Li2Sn (P6_3/mmc), lattice parameters set to Ti2Sn values by DFT (PBEsol) => mean distance to the nearest neighbour 2.734 Å, mean distance from the Li site to its first shell of neighbours 2.964 Å